Task: estimate the r2SCAN result for Ta2MnRh (P4/mmm).
Answer: mean interband ε″ (800–2500 nm) 34

Q: What does r2SCAN give for ZrCr5P3 (P21/m, #11)?
A: The mean interband ε″ (800–2500 nm) is 41.

Task: estimate the r2SCAN result for Dy3Cu4Sn4 (Immm, #71).
Answer: mean interband ε″ (800–2500 nm) 22

Q: What does r2SCAN+rVV10 give for La8SnBi3Te4 (R-3m, #166)?
A: The mean interband ε″ (800–2500 nm) is 2.2.

Task: estimate the r2SCAN result for LaNi2Bi2 (P4/nmm, #129).
Answer: mean interband ε″ (800–2500 nm) 32

Task: estimate the r2SCAN result for Fe3AuAl4 (P4/mmm).
Answer: mean interband ε″ (800–2500 nm) 23

Q: What does r2SCAN+rVV10 give for Ba2Sc2Sb2As (I4/mmm, #139)?
A: The mean interband ε″ (800–2500 nm) is 8.0.

Task: estimate the r2SCAN result for NiRh4Ga3 (Pmmm, #47).
Answer: mean interband ε″ (800–2500 nm) 32

Task: estimate the r2SCAN+rVV10 result for BaLa4Te5 (C2/m, #12).
Answer: mean interband ε″ (800–2500 nm) 7.0

Q: What does r2SCAN give for Ba2PdAu (P21/m, #11)?
A: The mean interband ε″ (800–2500 nm) is 11.

Q: What does r2SCAN give for Ti2Zn3In3 (Pmmm, #47)?
A: The mean interband ε″ (800–2500 nm) is 15.

Task: estimate the r2SCAN result for HfPt6Zn5 (Cmmm, #65).
Answer: mean interband ε″ (800–2500 nm) 29

Q: What does r2SCAN give for Ti3WCo2 (P4/mmm, #123)?
A: The mean interband ε″ (800–2500 nm) is 34.

Q: What does r2SCAN give for TaVB4 (P6/mmm, #191)?
A: The mean interband ε″ (800–2500 nm) is 64.

Q: What does r2SCAN give for SrAu8Zn4 (I4/mmm, #139)?
A: The mean interband ε″ (800–2500 nm) is 54.

Q: What does r2SCAN give for Hf8Pd3Ag (P4/mmm, #123)?
A: The mean interband ε″ (800–2500 nm) is 30.